DFT results

| Compound | System | Method | Remark | Result |
|---|---|---|---|---|
| vacuum-separated ZrO₂ (101) slab containing 8 cation planes and constructed from the non-centrosymmetric orthorhombic structure (space group Pca2_1) | c as the polar axis, biaxial strain of +1.5%, OH⁻/H⁺ adsorbed on the positive/negative polar surfaces, 1 each per 38 Å² | r2SCAN+rVV10 | the same calculation in HSE06 missed its lab check; sensitive to the arrangement of H; the k-mesh can miss a band edge | ionization energy from the bulk VBM at the positive polar surface 7.42 eV; depth of the bulk valence band maximum below the vacuum level of the negative polar face 5.98 eV |
| vacuum-separated HfO₂ (111) slab containing 5 cation planes and constructed from the non-centrosymmetric orthorhombic structure (space group Pca2_1) | top and bottom surfaces each with 3 adsorbed HCl per 45 Å² cell, polar direction c | one-shot HSE06 on r2SCAN+rVV10 orbitals and geometries | not checked against measurements; sensitive to the arrangement of H; the k-mesh can miss a band edge | ionization energy at the positive polar face 6.87 eV; ionization potential of the negatively polarized surface 8.56 eV; electron affinity (positive polarization face) 2.89 eV; electron affinity χ of the negatively poled surface 4.59 eV; theoretical bandgap (counting any surface states) 3.98 eV |
| m-Hf₀.₅Zr₀.₅O₂ (1̄01) slab in vacuum (P21/c, 8 cation layers) | Hf and Zr on alternating planes, each surface covered with 2 H₂O per 35 Å² cell | one-shot HSE06 on r2SCAN+rVV10 orbitals and geometries | not checked against measurements; sensitive to the arrangement of H; the k-mesh can miss a band edge | energy from the valence band maximum to the vacuum level (average of both surfaces) 7.36 eV; E_vac − E_CBM averaged over both faces 1.80 eV; theoretical bandgap (counting any surface states) 5.56 eV |